Al2C4Mo3Ti3 (P3m1), niobium-for-molybdenum substitution (Nb_Mo) (site 3 of 3), 1/12 substitution by DFT-PBE -> substitutional energy -0.62 eV